When the unimolecular decomposition of ZrHCl(g) to ZrCl(g) and H(g) is calculated with r²SCAN-D4//ωB97X-D3(BJ) (remark: not checked against measurements; a ground state's spin is unsure), the D_0 is 2.97 eV. When the dissociation of gaseous InH(OH2) into InH and H2O is calculated with B2GP-PLYP-D3(BJ)//ωB97X-D3(BJ) (remark: not checked against measurements), the D_0 is 0.26 eV. When the gas-phase dissociation SiHMeCl → SiMeCl + H is calculated with ωB97M-V//ωB97X-D3(BJ) (remark: not checked against measurements), the D_0 is 2.29 eV. We ran r²SCAN-D4//ωB97X-D3(BJ) on the gas-phase dissociation C6H5F → C6H4F (SMILES Fc1[c]cccc1) + H (parent molecule: fluorobenzene) (remark: not checked against measurements) and found that its D_0 is 4.68 eV. We ran PBE0-D3(BJ)//ωB97X-D3(BJ) on the gas-phase dissociation HfCpH3 → HfCpH2 + H (remark: not checked against measurements) and found that its D_0 is 3.22 eV. When the gas-phase dissociation HfBr(NMe2)3 → HfBr(NMe2)2 + NMe2 is calculated with B2GP-PLYP-D3(BJ)//ωB97X-D3(BJ) (remark: not checked against measurements), the D_0 is 4.33 eV. We ran r²SCAN-D4//ωB97X-D3(BJ) on the gas-phase dissociation GaF3(thf) → GaF2(thf) + F (thf: tetrahydrofuran) (remark: not checked against measurements) and found that its D_0 is 5.51 eV. We ran B2GP-PLYP-D3(BJ)//ωB97X-D3(BJ) on the dissociation of gaseous CH3CCl3 into CCl3 and CH3 (parent molecule: 1,1,1-trichloroethane) (remark: not checked against measurements) and found that its D_0 is 3.57 eV. When the gas-phase dissociation YCl3(AsH3) → YCl3 + AsH3 is calculated with B2GP-PLYP-D3(BJ)//ωB97X-D3(BJ) (remark: not checked against measurements), the D_0 is 0.88 eV. When the unimolecular decomposition of RuI3(g) to RuI2(g) and I(g) is calculated with CCSD(T)//ωB97X-D3(BJ) (remark: not checked against measurements), the D_0 is 1.62 eV. We ran ωB97M-V//ωB97X-D3(BJ) on the unimolecular decomposition of Sc(SiH3)Cl2(g) to Sc(SiH3)Cl(g) and Cl(g) (remark: not checked against measurements) and found that its D_0 is 5.11 eV. When the gas-phase dissociation SnF3I → SnF3 + I is calculated with B2GP-PLYP-D3(BJ)//ωB97X-D3(BJ) (remark: not checked against measurements), the D_0 is 2.52 eV. We ran PBE0-D3(BJ)//ωB97X-D3(BJ) on the dissociation of gaseous In(NCO)3 into In(NCO)2 and NCO (remark: not checked against measurements) and found that its D_0 is 3.43 eV. We ran PBE0-D3(BJ)//ωB97X-D3(BJ) on the gas-phase dissociation OsO3F2 → OsO3F + F (remark: not checked against measurements) and found that its D_0 is 2.93 eV. We ran PBE0-D3(BJ)//ωB97X-D3(BJ) on the gas-phase dissociation NbO2F → NbO2 + F (remark: not checked against measurements) and found that its D_0 is 5.94 eV. We ran PBE0-D3(BJ)//ωB97X-D3(BJ) on the dissociation of gaseous SiF3(NiPr2) into SiF3 and NiPr2 (remark: not checked against measurements) and found that its D_0 is 4.30 eV. When the gas-phase dissociation NEt → H2CN + CH3 (parent molecule: ethylnitrene) is calculated with r²SCAN-D4//ωB97X-D3(BJ) (remark: not checked against measurements), the D_0 is 0.87 eV. We ran CCSD(T)//ωB97X-D3(BJ) on the unimolecular decomposition of BCl3(PH3)(g) to BCl2(PH3)(g) and Cl(g) (remark: not checked against measurements) and found that its D_0 is 4.46 eV. When the unimolecular decomposition of Si(CF3)F(g) to Si(CF3)(g) and F(g) is calculated with r²SCAN-D4//ωB97X-D3(BJ) (remark: not checked against measurements), the D_0 is 6.15 eV. When the gas-phase dissociation Rh(hfac)(CO)2 → Rh(CO)2 + hfac (hfac: hexafluoroacetylacetonato) is calculated with B2GP-PLYP-D3(BJ)//ωB97X-D3(BJ) (remark: not checked against measurements), the D_0 is 4.63 eV. We ran ωB97M-V//ωB97X-D3(BJ) on the unimolecular decomposition of SO2Cl(g) to SO2(g) and Cl(g) (remark: not checked against measurements) and found that its D_0 is 0.42 eV. We ran r²SCAN-D4//ωB97X-D3(BJ) on the gas-phase dissociation Ir(acac)(cod) → Ir(cod) + acac (acac: acetylacetonato, cod: 1,5-cyclooctadiene) (remark: not checked against measurements) and found that its D_0 is 5.15 eV. When the gas-phase dissociation Ge(OH)(OiPr) → Ge(OiPr) + OH is calculated with ωB97M-V//ωB97X-D3(BJ) (remark: not checked against measurements), the D_0 is 4.50 eV. When the gas-phase dissociation ZnMe(O2CH) → ZnMe + O2CH is calculated with ωB97M-V//ωB97X-D3(BJ) (remark: not checked against measurements), the D_0 is 4.68 eV.